{"formula": "monoclinic Sr2UCu2S5", "sg": "C2/m", "case": "uniaxial [001] strain of +2%", "xc": "HISS", "largest spin moment on one atom [μB]": 1.881}